Q: What does DFT-r2SCAN give for TiCuAu (space group I4mm)?
A: The interband ε2 (3 eV) is 12 and the interband ε2 (5 eV) is 8.9.

Task: estimate the r2SCAN+rVV10 result for Sr2CaLaTe4 (space group P2/m).
Answer: interband ε2 (3 eV) 1.5 and interband ε2 (5 eV) 6.9

Task: estimate the DFT-r2SCAN result for MgRu₃B₄ (space group Cmcm, orthorhombic).
Answer: interband ε2 (3 eV) 15 and interband ε2 (5 eV) 11

Q: What does DFT-r2SCAN give for Pd₅AuSe₈ (space group F-43m, cubic)?
A: The interband ε2 (0.5 eV) is 36, the interband ε2 (0.75 eV) is 35, the interband ε2 (1 eV) is 34, the interband ε2 (1.25 eV) is 27, the interband ε2 (1.5 eV) is 26 and the interband ε2 (2 eV) is 19.

Q: What does DFT-r2SCAN give for La₃PdZn₂ (space group P4/mmm, tetragonal)?
A: The interband ε2 (3 eV) is 8.7 and the interband ε2 (5 eV) is 9.0.

Task: estimate the DFT-r2SCAN result for NbNiCu (space group Immm, orthorhombic).
Answer: interband ε2 (3 eV) 19 and interband ε2 (5 eV) 8.7

Task: estimate the DFT-r2SCAN result for Ta₂Nb₅Al (space group I4/mmm, tetragonal).
Answer: interband ε2 (0.5 eV) 100, interband ε2 (0.75 eV) 72, interband ε2 (1 eV) 60, interband ε2 (1.25 eV) 49, interband ε2 (1.5 eV) 38 and interband ε2 (2 eV) 19

Task: estimate the DFT-r2SCAN result for LaY₄ (space group I4/m, tetragonal).
Answer: interband ε2 (0.5 eV) 74, interband ε2 (0.75 eV) 42, interband ε2 (1 eV) 34, interband ε2 (1.25 eV) 29, interband ε2 (1.5 eV) 22 and interband ε2 (2 eV) 16